DFT results

HSE06 predicts that a Fe<sub>i</sub> center in sapphire (Al<sub>2</sub>O<sub>3</sub>) (charge +3, spin 1/2, about Ci symmetry, nucleus: O with 1 Fe at 1.89 Å and 4 Al at 1.90 to 2.14 Å, 1.89 Å from the atom with the most spin, mean of 2 alike) (remark: the sign means little, as η is near 1) has a quadrupole coupling eQVzz/h of ¹⁷O of -3.07 MHz and a field-gradient asymmetry η of 0.92.